Computed values

Q: What does r²SCAN give for an O atom (bonded to 1 Ga and 2 Zn; to 1 In, 1 Ga and 1 Zn without the defect; 2.91 Å from the defect) at an O vacancy holding one H (charge -1; as H on metal; the missing O was bonded to 1 Ga and 2 Zn; nearest metals Ga at 1.8 Å, Zn at 2.1 Å, In at 2.5 Å, Zn at 3.0 Å and Zn at 3.4 Å) in InGaZnO4 with an amorphous structure (remark: not checked against measurements; a learned potential made the glass; metals trap two of the electrons, and in HSE06 such forms are almost never as stable as charge +1; includes a lasting rearrangement of the glass; without the cell's charged background, about 0.2 eV higher per unit of positive charge; with the core hole its sign may differ)?
A: The initial-state O 1s core-level shift (CLS) from the mean O binding energy in the defect-free film is -0.45 eV and the O 1s binding energy shift in the initial-state approximation, relative to the same atom without the defect is -0.72 eV.

Task: estimate the r2SCAN+rVV10 result for a substrate-free HfO2 film 5 cation layers thick, cut parallel to the (111) plane of the non-polar Pbcn crystal (top and bottom surfaces each with 2 O swapped for as many NH per 48 Å², Miller indices of the 4.9 × 5.7 × 5.2 Å cell) (remark: not checked against measurements; it may have no barrier to the lower form; only metastable).
Answer: tensile surface stress along the 7.15 Å in-plane lattice vector (compression negative) 2.06 N/m, surface stress in the in-plane direction orthogonal to the 7.15 Å edge of the surface cell (positive values tensile) 1.80 N/m and absolute shear surface stress along the 7.15 Å lattice vector 1.71 N/m

Q: What does r2SCAN ΔSCF on r2SCAN+rVV10 geometries give for a Hf atom (bonded to 4 Br, and to 2 N of the surface) of intact adsorbed HfBr4 on amorphous Si3N4 with 4.3 NH2 and 4.3 NH per nm² (coverage 0.86 per nm²) (remark: its lab check passed, but had no case like this; one small patch, and a learned potential made the glass; the surface is metastable, as it has a lower form; its calibration, in a metal, may not carry over; at best metastable, as a reacted form is lower; less sure, as electrons probably drifted into a level that the hole pulls down; less sure for a transition metal in a compound)?
A: The Hf 4f7/2 XPS binding energy referred to the vacuum level of the surface before adsorption and calibrated to a single measured peak is 21.10 eV.

Task: estimate the a collision-limit estimate on ωB97M(2)//PBE0-D3(BJ) with Lindemann falloff result for the gas-phase reaction Al(Me-amd)Cl2 → Al(CH3NC(CH3)NCH2)Cl2 + H (Me-amd: N,N'-dimethylacetamidinate) (remark: not checked against measurements).
Answer: log10(k_max / s⁻¹) at 300 °C in 100 Pa N2, with k_max an upper bound on the rate constant -17.8

Q: What does r2SCAN+rVV10 give for initially bare bixbyite In2O3(111), after adsorbing 3.4 HCl per nm² (1.78 nm² cell)?
A: The change in the vacuum level from the unmodified surface, with potentials aligned deep in the slab is 0.54 eV.

Q: What does transition-state theory on r2SCAN+rVV10 give for the reaction MoO2Br2 → MoO2Br* + Br* on bare (0001) face of ruthenium (supercell area 1.01 nm², p_gas = 10 Pa) (remark: this method missed its lab check on sticking probabilities; an upper limit; no saddle was found)?
A: The log10 of the reaction probability per surface collision at 250 °C is 0.0.

Task: estimate the r²SCAN result for the S_Ti substitutional defect at the (011) twin boundary in C54-type TiSi2 (most stable site, one solute atom per 1.13 nm², with a the shortest axis and c the longest).
Answer: smallest S-Si spacing around the S solute 2.26 Å, smallest S-Ti spacing around the S solute 2.67 Å, net atomic charge of the S solute (Bader) -1.18 e and Voronoi volume VV of solute S 16.3 Å³

Q: What does binary-encounter-Bethe (BEB) theory on Hartree-Fock orbitals with an ωB97M-V threshold give for gaseous BH2(OEt) (name: ethoxyborane) (remark: not checked against measurements)?
A: The Maxwellian-averaged ionization rate coefficient at an electron temperature of 2 eV is 9.5e-17 m³/s, the Maxwellian-averaged ionization rate coefficient at an electron temperature of 3 eV is 1e-15 m³/s, the Maxwellian-averaged ionization rate coefficient at an electron temperature of 5 eV is 8.5e-15 m³/s and the Maxwellian-averaged ionization rate coefficient at an electron temperature of 10 eV is 5.3e-14 m³/s.

Q: What does r²SCAN give for a Ga atom (bonded to 4 O; 3.62 Å from the defect) at interstitial H (charge -1; as a hydroxyl; nearest metals Zn at 2.4 Å, Ga at 2.4 Å, Ga at 2.9 Å, Ga at 3.1 Å and Ga at 3.6 Å) in amorphous oxide of Ga and Zn in the atomic ratio 5:1 (remark: not checked against measurements; a learned potential made the glass; metals trap two of the electrons, and in HSE06 such forms are almost never as stable as charge +1; includes a lasting rearrangement of the glass; without the cell's charged background, about 0.2 eV higher per unit of positive charge; with the core hole its sign may differ)?
A: The initial-state Ga 1s core-level shift (CLS) from the mean Ga binding energy in the defect-free film is -0.20 eV and the Ga 1s binding energy shift in the initial-state approximation, relative to the same atom without the defect is -0.33 eV.

Task: estimate the DFT-LDA result for rutile TiO2 with 2 Al for Ti and 1 O vacancy in 16 formula units (one quasi-random cell, stress-free, space group Cm, the ideal rutile cell's axes a ≤ b) (remark: the same calculation in r2SCAN+rVV10 missed its lab check; the cell is polar, so this may be a frozen ferroelectric's response; undoped rutile TiO2 comes out much too soft).
Answer: ω_soft (E ∥ a) 70 cm-1, frequency of the soft mode polarized along b 70 cm-1, frequency of the soft mode polarized along c 88 cm-1, soft-mode dielectric strength normalised to the sum over all polar phonons (E ∥ a) 0.47, relative contribution of the soft mode to the lattice dielectric constant along b 0.47 and proportion of the ionic dielectric response along c arising from the soft phonon 0.14

Task: estimate the scalar-relativistic r2SCAN result for a free pair of neutral nitrogen and niobium atoms (interaction energy as a fraction of the bare internuclear repulsion, lowest state identified) (remark: not checked against measurements).
Answer: Coulomb screening function at an internuclear distance of 1 Å 0.00794, Coulomb screening function at an internuclear distance of 1.1 Å 0.00422, Coulomb screening function at an internuclear distance of 1.2 Å 0.00169, Coulomb screening function at an internuclear distance of 1.3 Å -2.24e-05, Coulomb screening function at an internuclear distance of 1.4 Å -0.00117 and Coulomb screening function at an internuclear distance of 1.5 Å -0.00188

Q: What does harmonic transition-state theory on r2SCAN+rVV10//rev-vdW-DF2 give for the surface reaction O3_ads → O2_ads + O_ads on Rh(111) with 9.9 × 10¹⁴ cm⁻² of preadsorbed O (1.01 nm² of surface per periodic cell) (remark: the same calculation in rev-vdW-DF2 missed its lab check on clean surfaces' barriers; the layer rearranges into a higher form than its reference, and a lower one may exist; it may split as it lands; the saddle has no imaginary mode on a rigid slab; the search may have missed a lower arrangement of the layer; the slab's lower magnetic state isn't used)?
A: The 200 °C forward rate constant, log10(k/s⁻¹) is 8.3, the 300 °C forward rate constant, log10(k/s⁻¹) is 9.0 and the 400 °C forward rate constant, log10(k/s⁻¹) is 9.6.

Task: estimate the r2SCAN+rVV10 result for polar o-ZrO2 with 3.12% of the cations replaced by Ca and 1.56% of the O sites left vacant as compensation ((001) layer under equibiaxial strain of -2%, one Zr31CaO63 special quasi-random cell, domain-wall-free switching through Pbcm with oxygen displaced across the cation layers).
Answer: mean anion displacement relative to the cations 0.691 Å and effective charge per anion over the polarization reversal path -1.94 e

Task: estimate the r2SCAN+rVV10 result for a surface C atom (bonded to 3 H, and to N of the adsorbate; 0.4 Å below the adsorbate-free surface's top heavy atom) beside reacted N2O (turned into CH3N2O (with CH3 from the slab, on Si)) on TMS-functionalized α-cristobalite SiO2(101) with 2.4 O-TMS and 2.4 OH per nm² (adsorbate coverage of 0.61 per nm²) (remark: one of several forms of this termination; other products may be lower).
Answer: C-H bond distance 1.09 Å and r(C_surf–N_ads) 1.46 Å

Task: estimate the harmonic transition-state theory on RPBE//rev-vdW-DF2 result for the reaction Ir(C2H4)(Cp)* → Ir(C2H4)* + (Cp)* on Ir(211) (remark: no saddle, as the path falls straight to the products).
Answer: log10 of the reverse rate coefficient in s⁻¹ per surface site at 300 °C, for unit coverages of the reacting species 0.8

Q: What does r2SCAN on HSE06 geometries give for the (O_i + Pt_Si) complex in diamond cubic elemental silicon (charge -1, spin 1/2, about Cs symmetry, nucleus: Si with 4 Si at 2.33 to 2.37 Å, 3.99 Å from the atom with the most spin, mean of 2 alike) (remark: sensitive to the k-mesh; rough, as it's sensitive to the k-mesh; the isotropic part lacks core polarization)?
A: The isotropic part of the ²⁹Si hyperfine tensor is -18.5 MHz and the anisotropic ²⁹Si hyperfine constant b (A∥ = a + 2b) is -3.12 MHz.

Q: What does ωB97M-V//ωB97X-D3(BJ) give for gaseous Mo(OMe) (name: methoxomolybdenum)?
A: The multiplicity of the electronic ground state is 6.

Q: What does r2SCAN with HSE06 band edges give for Cu_Al in alpha-aluminum(III) oxide (using elemental reference phases for the atomic chemical potentials) (remark: not checked against measurements)?
A: The formation energy with the Fermi level at midgap is 6.31 eV and the defect charge state q (EF at midgap) is -1 e.

Task: estimate the CCSD(T)//ωB97X-D3(BJ) result for the gas-phase dissociation MeSO3H → CH2SO2OH + H (parent molecule: methanesulfonic acid) (remark: not checked against measurements).
Answer: 0 K bond dissociation energy 4.45 eV

Task: estimate the HSE06 (partly with r2SCAN force constants) + T-matrix and Boltzmann transport result for Na_Ga in hexagonal gallium mononitride (q = -2, without phonon-carrier scattering, orientational average) (remark: the same calculation in r2SCAN missed its lab check on dopants that give free carriers; the defect's scattering is probably a little low).
Answer: defect concentration for a 10% reduction in lattice thermal conductivity at room temperature 1.1e+19 cm⁻³ and defect concentration for a 50% reduction in lattice thermal conductivity at room temperature 1.4e+20 cm⁻³

Q: What does optB88-vdW//r2SCAN+rVV10 give for the reaction MoCl5 → MoCl4* + Cl* at a full inhibitor layer of 1,2-ethanedithiol (bound by ethanedithiol → C2H4* + 2 S* + H2; 2.0 per nm²) on bare (110) face of tungsten (cell footprint 1.48 nm²) (remark: not checked against measurements; the inhibitors move aside, over an unknown barrier)?
A: The energy of the adsorbed products relative to the separated reactants is -2.46 eV.

Q: What does PBE0-D3(BJ) give for gaseous W(iBu)Cl5?
A: The dipole moment of the molecule, μ is 4.58 D, the HOMO level is -7.64 eV, the computed HOMO–LUMO gap is 3.24 eV, the vibrational zero-point energy is 337.5 kJ mol⁻¹, the S°(298 K) is 510 J/(mol K) and the ω of the strongest IR band (harmonic) is 376 cm-1.

Q: What does ωB97M-V//r2SCAN+rVV10 give for the reaction Mo(CO)5* + H2 → Mo(CO)5(H2) (which leaves the surface) on Mo(CO)6-treated amorphous TiO2 (4.1 OH/nm², Mo(CO)5 adsorbed, CO released) (cell footprint 1.46 nm²) (remark: not checked against measurements; one patch of a glass that a learned potential made)?
A: The Ea from the adsorbed state is 0.72 eV, the TS energy relative to separated reactants is 0.64 eV, the energy of the adsorbed products relative to the separated reactants is 0.04 eV, the E(separated products) − E(separated reactants) is 0.75 eV and the E_des of the gaseous product is 0.71 eV.

Q: What does HSE06 (partly with r2SCAN force constants) + T-matrix and Boltzmann transport give for Cu_Al in zinc-blende aluminium antimonide (charge -2, defect conc. 1E20 cm-3, w/o free-carrier scattering) (remark: the same calculation in r2SCAN missed its lab check on dopants that give free carriers; the defect's scattering is probably a little low)?
A: The lattice thermal conductivity κL at room temperature for a boundary mean free path of 20 nm is 4.83 W/(m K), the lattice thermal conductivity κL at room temperature for a boundary mean free path of 100 nm is 11.1 W/(m K) and the lattice thermal conductivity κL at room temperature for a boundary mean free path of 1000 nm is 22.8 W/(m K).

Task: estimate the r2SCAN+rVV10//rev-vdW-DF2 result for the reaction Mo((CH3)3CN)2(C2H5)Cl* + H* → Mo((CH3)3CN)2Cl* + C2H6* on Mo(110) (remark: this method puts whole depositions too far uphill; a bond is so stretched that an adsorbate may be little more than its pieces).
Answer: energy of reaction with all species adsorbed separately 0.37 eV

Q: What does PBEsol on HSE06 geometries give for As on Si's site next to a vacancy of C in 4H-SiC (P63mc) (4H polytype, charge 0, spin 1/2, on the hexagonal site of Si and the quasi-cubic site of C, about Cs symmetry, nucleus: C with 4 Si at 1.87 to 1.91 Å, 4.8 Å from the atom with the most spin, mean of 2 alike)?
A: The A_iso(¹³C) is 30.0 MHz, the ¹³C anisotropic hyperfine parameter b (A∥ = a + 2b) is 3.52 MHz and the spin-up minus spin-down electron count in the atom's Voronoi cell is 0.040 electrons.

Task: estimate the RPBE//r2SCAN+rVV10 result for the etch step (*Ge)2(*SiH)GeH + Cl(g) → (*Ge)2(*SiH)Ge• + HCl(g) (Cl• taking H) on Si0.5Ge0.5(100)-2×1 with one H saturating the dangling bond of each dimer atom (computational cell spanning 1.22 nm² in the surface plane) (remark: not checked against measurements; one random arrangement of the alloy; without the halogen atom's spin-orbit coupling).
Answer: net energy change from isolated reactants to isolated products -1.51 eV and reaction energy before product desorption (relative to isolated reactants) -1.43 eV

Q: What does r2SCAN with semicore states give for an O atom (bonded to 1 In and 3 Zn at 1.92 to 2.12 Å) in amorphous multicomponent oxide with In, Ga and Zn cations in a mole ratio of 2:1:2 (sample 2, generated by quenching, no defect introduced) (remark: such values missed their lab check; a learned potential made the glass)?
A: The C_Q(¹⁷O) is 1.79 MHz.

Task: estimate the r²SCAN result for a Ga atom (bonded to 4 O; 3.92 Å from the defect) at an O vacancy holding one H (charge +1; as H on metal; the missing O was bonded to 4 Ga; nearest metals Ga at 1.8 Å, Ga at 2.1 Å, Ga at 2.2 Å, Ga at 2.3 Å and Ga at 3.4 Å) in Ga2O3 with an amorphous structure (remark: such values missed their lab check; a learned potential made the glass).
Answer: ⁷¹Ga quadrupole coupling C_Q (eQV_zz/h) 11.2 MHz and EFG asymmetry parameter η 0.24

Task: estimate the scalar-relativistic Hartree-Fock result for a free pair of neutral argon and potassium atoms (zero of energy at infinitely separated atoms, lowest electronic state obtained) (remark: not checked against measurements).
Answer: potential energy of interaction with the atoms 2.8 Å apart 0.383 eV, potential energy of interaction with the atoms 3 Å apart 0.245 eV, potential energy of interaction with the atoms 3.25 Å apart 0.159 eV and potential energy of interaction with the atoms 3.5 Å apart 0.114 eV

Task: estimate the DD-PBE0 result for O_i defect in amorphous In-Zn oxide, cation ratio In:Zn = 2:1 (at a site where it rests at charge 0 as a peroxide ion, with O bonded to In at 2.22 Å, In at 2.25 Å, and O bonded to In at 2.22 Å, In at 2.31 Å, Zn at 2.40 Å) (remark: a learned potential made the glass; not checked against measurements, and a related check on crystals missed; a single hole may be bound too weakly; one site in one model).
Answer: effective U of the defect -0.82 eV

Q: What does r²SCAN give for the (H_i + V_Zr) complex in monoclinic zirconium(IV) oxide (P2_1/c) (charge -3, C1 symmetry, local vibrational mode: the 2nd highest of 2, a bend or wag of H across its bond to O) (remark: the structure may be metastable in r2SCAN)?
A: The change in harmonic vibrational frequency on ¹⁸O labelling of one ¹⁶O lying 0.98 Å from the H of the defect is -3.2 cm-1.